Simulation summary

WRu [Pmma] by DFT-LDA -> density of states within about 0.2 eV of the Fermi level 1.058 states/eV per atom, mean Fermi velocity 3.780 10⁵ m/s
yttrium scandium indium selenide (YSc2In3Se6) [C2/m, No. 12] by vdW-DF-cx -> computed smallest direct gap 0.838 eV
Ir-Rh-Ni compound IrRh5Ni3 [P31m, No. 157] by DFT (PBEsol) -> spin polarisation near the Fermi level -12.47 %, shear modulus (Hill average) 148.1 GPa, Young's modulus (Hill average) 377.2 GPa, elastic constant C11 511.6 GPa, elastic constant C12 186.0 GPa, elastic constant C13 151.9 GPa
calcium thallium tin selenide (CaTl2SnSe4) [I-42m, No. 121] by DFT (r2SCAN) -> hole mass (harmonic mean over directions) 0.454 m_e
Pd (palladium), +0.8% uniaxial strain along [111] by rSCAN -> resistivity times mean free path, ρλ (in the basal plane) 4.308 10⁻¹⁶ Ω m², resistivity times mean free path, ρλ (along c) 4.763 10⁻¹⁶ Ω m², energy relative to the unstrained cell 0.494 meV/atom, uniaxial stress, positive in tension 1.369 GPa
Ca-Sc-Rh compound CaScRh2 [P4/mmm, No. 123] by DFT (PBEsol) -> volume 17.6 Å³/atom
CoNi3Al2 [P2/m] by DFT (r2SCAN) (remark: without LO-TO splitting) -> top optical phonon 357 cm-1
ZrTiIr [Imma] by PET-OMAD-S (machine-learned potential) -> energy of formation -0.71 eV/atom
NaLiAu2F8 [C2/m] by SevenNet-l3i5 (machine-learned potential) -> energy of formation -1.74 eV/atom
tellurantimony (diantimony tritelluride), +1.6% uniaxial strain along [1-100], other dimensions held by HSE06+D3(BJ) (remark: doubtful: the gap is so narrow that the bands may be crossed or inverted) -> computed band gap 0.13 eV; vs experimental value: unstrained Sb2Te3 (R-3m): band gap = 0.3 eV (300 K)
Y-Ir-In compound Y2Ir2In [Immm, No. 71], -3% biaxial strain in the (100) plane by PET-OMAD-S (machine-learned potential) -> lowest optical phonon at the zone centre (negative if imaginary) 83.81 cm⁻¹
Al2S3 (dialuminum trisulfide) [R-3, No. 148] by r2SCAN-L -> energy relative to the I41md structure 25.83 meV/atom
Mn-Au compound MnAu2 [I4/mmm, No. 139] by DFT (r2SCAN) -> energy of formation -0.31 eV/atom
BiInSb2S6 [Cm, No. 8], at 8 GPa by HSE06+D3(BJ) -> volume 20.5 Å³/atom
Sc4As3S [Cmmm, No. 65], +2% biaxial strain in the (001) plane by hybrid DFT (HSE06) -> volume 20.3 Å³/atom
B3As2Sb [P3m1, No. 156], -2.25% biaxial strain in the (10-10) plane by DFT (PBEsol) -> volume 14.4 Å³/atom
francium silver fluoride (FrAgF5) [C2/m, No. 12], -1% biaxial strain in the (010) plane by DFT (PBEsol) -> computed band gap 0.00 eV
rock-salt calcium monotelluride by DFT (r2SCAN) -> static permittivity 11.5
GaAlInB2N5 [Cm] by rMGGAC (remark: doubtful: the run may have ended in a false, metastable or unconverged electronic or spin state) -> computed band gap 2.57 eV
Pt-Au-Cu compound Pt2AuCu [P4/mmm, No. 123] by DFT (PBEsol) -> elastic constant C13 198.5 GPa, elastic constant C33 266.5 GPa, elastic constant C44 64.61 GPa, Poisson's ratio (Hill average) 0.399, longitudinal speed of sound in a polycrystal 3.983 km/s, transverse speed of sound in a polycrystal 1.632 km/s
silver bismuth fluoride (AgBiF4) [I4_1/amd, No. 141], +1.6% biaxial strain in the (001) plane by CAM-B3LYP -> computed smallest direct gap 8.212 eV, energy relative to the unstrained cell 2.837 meV/atom, mean in-plane stress, positive in tension 1.826 GPa
NbTi3Si2Ge2 [Pm, No. 6] by DFT (PBEsol) -> density of states within about 0.2 eV of the Fermi level 0.544 states/eV per atom, shear modulus (Hill average) 82.31 GPa, Young's modulus (Hill average) 209.9 GPa, Poisson's ratio (Hill average) 0.275, longitudinal speed of sound in a polycrystal 6.665 km/s, transverse speed of sound in a polycrystal 3.713 km/s
Cu-In-Au-Sn compound Cu2InAuSn2 [P-4m2, No. 115] by hybrid DFT (HSE06) -> volume 20.4 Å³/atom
Y3C [R-3m] by DFT (PBEsol) -> resistivity times mean free path, ρλ (in the basal plane) 18.60 10⁻¹⁶ Ω m², resistivity times mean free path, ρλ (along c) 18.53 10⁻¹⁶ Ω m²